Simulation summary

Ti₃Si [Pnma, orthorhombic]
functional: r2SCAN meta-GGA
magnetic moment: 0.00 μB/atom

GeSi₂O₆ [C2, monoclinic]
functional: r2SCAN meta-GGA
magnetic moment: 0.00 μB/atom

InZn₂Mg₂NS₄ [P3m1, trigonal]
functional: r2SCAN meta-GGA
magnetic moment: 0.00 μB/atom

La₁₄P₁₂Br₃ [I4/m, tetragonal]
functional: r2SCAN+rVV10
magnetic moment: 0.00 μB/atom

Ti₉C₄ [P31m, trigonal]
functional: r2SCAN meta-GGA
remark: the magnetic order is undecided
magnetic moment: 0.00 μB/atom

hexagonal La2O3 [P-3m1]
functional: r2SCAN meta-GGA
magnetic moment: 0.00 μB/atom

LiC9 [P6/mmm]
functional: r2SCAN meta-GGA
magnetic moment: 0.00 μB/atom

Cd₄Sr₄SbAs₃F₄ [P4mm, tetragonal]
functional: r2SCAN+rVV10
magnetic moment: 0.00 μB/atom

2H-copper gallium oxide
functional: r2SCAN+U
magnetic moment: 0.00 μB/atom

Ti3OsB4 [Pmmm]
functional: r2SCAN meta-GGA
magnetic moment: 0.00 μB/atom

Ga₃Nb₆N₂ [P-31m, trigonal]
functional: r2SCAN meta-GGA
magnetic moment: 0.00 μB/atom

Ni3ZnAl6 [P-3m1]
functional: DFT (PBEsol)
magnetic moment: 0.00 μB/atom